Simulation summary

Formula, Case, Method, Remark, Result
amorphous In-Ga-Zn oxide (In:Ga:Zn = 3:2:1), "Ga atom (bonded to 4 O; 2.73 Å from the defect) at an O vacancy holding one H (charge +1; as H on metal; the missing O was bonded to 3 In and 1 Ga; nearest metals In at 1.9 Å, In at 2.2 Å, In at 2.6 Å, Ga at 2.7 Å and In at 3.8 Å)", DFT-r2SCAN, "such values missed their lab check; a learned potential made the glass; the sign means little, as η is near 1", C_Q(⁷¹Ga) -24.9 MHz; asymmetry parameter η of the electric field gradient tensor 0.94
non-crystalline InGaZnO4 formed by cooling at 270 kelvin per picosecond, "Ga atom (bonded to 4 O; 3.37 Å from the defect) at interstitial H (charge -1; as a hydroxyl; nearest metals Zn at 2.3 Å, In at 2.5 Å, In at 2.6 Å, In at 2.7 Å and In at 2.9 Å)", HSE06 on r²SCAN geometries, "such values missed their lab check; a learned potential made the glass; metals trap two of the electrons, and in HSE06 such forms are almost never as stable as charge +1", C_Q(⁷¹Ga) 12.6 MHz
amorphous Ga2O3, "Ga atom (bonded to 5 O at 1.92 to 1.99 Å) (the higher in coupling of 2 such), defect-free, quenched sample 2", LAK on r²SCAN geometries, such values missed their lab check; a learned potential made the glass, C_Q(⁷¹Ga) -13.3 MHz
amorphous indium gallium zinc oxide with an atomic ratio of In:Ga:Zn = 1:4:1, "Ga atom (bonded to 4 O at 1.81 to 1.89 Å) (the higher in coupling of 2 such), defect-free, melt-quenched sample 2", LAK on r²SCAN geometries, such values missed their lab check; a learned potential made the glass, C_Q(⁷¹Ga) 13.3 MHz